r2SCAN meta-GGA gives CuRh2O4 (I41/amd) a g(EF) of 0.33 per eV per atom.

HSE06 hybrid DFT gives Y3O3Se (R-3) a calculated direct gap Eg^dir of 1.57 eV and a calculated band gap including spin-orbit coupling of 1.06 eV.